First-principles data

According to r2SCAN, rhombohedral potassium hexafluoroarsenate(V) (R-3) has a calculated density of 3.43 g/cm³, a formation energy with respect to competing phases of -243 meV/atom and a cohesive energy E_c of 3.77 eV per atom.
According to r2SCAN+rVV10, monoclinic Hf₅Pt₂Cu₃In₃Sn₂ (C2) has a calculated density of 11.32 g/cm³, a formation energy with respect to competing phases of 36 meV/atom and a cohesive energy E_c of 5.42 eV per atom.
According to r2SCAN+U, rhombohedral Y₃MoO₆ (R-3) has a calculated density of 5.35 g/cm³ and a formation energy with respect to competing phases of -6 meV/atom.
According to r2SCAN, tetragonal Pd₄AgTl₃ (P4/mmm) has a calculated density of 13.15 g/cm³, a cohesive energy E_c of 3.34 eV per atom and a N(E_F) of 0.39 per eV per atom.
According to r2SCAN, NbW2B (Cmcm) has a calculated density of 14.33 g/cm³, a cohesive energy E_c of 7.55 eV per atom and a N(E_F) of 0.273 per eV per atom.
According to r2SCAN, monoclinic Co₃NiSi₄ (P2₁) has a calculated density of 6.79 g/cm³, a formation energy with respect to competing phases of 13 meV/atom, a cohesive energy E_c of 5.15 eV per atom and a N(E_F) of 0.41 per eV per atom.
At the r2SCAN level, Sr3Pd4H12 (P-6m2) shows a calculated density of 5.14 g/cm³, a formation energy with respect to competing phases of 66 meV/atom, a cohesive energy E_c of 3.03 eV per atom and a N(E_F) of 0.12 per eV per atom.
At the r2SCAN+rVV10 level, orthorhombic Mg₂BeTe₃ (Cmc2₁) shows a calculated density of 4.15 g/cm³, a formation energy with respect to competing phases of 29 meV/atom and a cohesive energy E_c of 3.32 eV per atom.
According to r2SCAN+rVV10, tetragonal CsCuWTe₄ (I-4) has a calculated density of 6.18 g/cm³ and a cohesive energy E_c of 3.67 eV per atom.
At the r2SCAN+rVV10 level, tetragonal Li₄RhH₄F (I4/m) shows a calculated density of 2.55 g/cm³, a formation energy with respect to competing phases of 183 meV/atom and a cohesive energy E_c of 3.09 eV per atom.
At the r2SCAN+rVV10 level, tetragonal KY₆O₆ (I4/mmm) shows a calculated density of 3.52 g/cm³, a formation energy with respect to competing phases of 96 meV/atom, a cohesive energy E_c of 6.31 eV per atom and a N(E_F) of 0.37 per eV per atom.
At the r2SCAN level, Cu15TaNb4S20 (P-42m) shows a calculated density of 4.40 g/cm³, a formation energy with respect to competing phases of 18 meV/atom and a cohesive energy E_c of 4.47 eV per atom.